DFT results

Br (elemental bromine) in Immm | RPA@r2SCAN | structural energy difference relative to the Cmce form: 247.6 meV atom⁻¹
CS2 (carbon bisulfide) in Pa-3 | hybrid DFT (HSE06) (remark: doubtful: it includes the strain energy of another functional's geometry) | structural energy difference relative to the Cmce form: 1555 meV atom⁻¹
CSe2 (carbon diselenide) in Pa-3 | rVV10 | structural energy difference relative to the Cmce form: 819.1 meV atom⁻¹